First-principles data

PtNi3 in I4/mmm; PET-OMat-S (machine-learned potential); isotropic shear modulus μ (Hill approximation) 86.30 GPa; polycrystalline Young's modulus (Hill) 227.3 GPa; C11 279.9 GPa; C12 171.9 GPa; C13 168.8 GPa; C33 285.1 GPa
K2BaIrO4 in I-4m2; optPBE-vdW; magnetization M 0.0 μB/atom